Calculated properties

| Crystal | Symmetry | Case | Method | Remark | ²⁸Si→³⁰Si isotope shift of the harmonic frequency for the defect's Si atom [cm-1] | Harmonic ¹⁴N → ¹⁵N isotope shift for an N atom 1.69 Å from the defect Si atom [cm-1] |
|---|---|---|---|---|---|---|
| wurtzite gallium nitride | #186 | vacancy–silicon complex (V_Ga–Si_Ga), charge -1, C1 symmetry, local vibrational mode: the 4th highest of 6 found about its light atoms, in a phonon gap | r2SCAN | its lab check passed, but had no case like this; the defect has a further local mode, which wasn't calculated | -3.4 | -5.3 |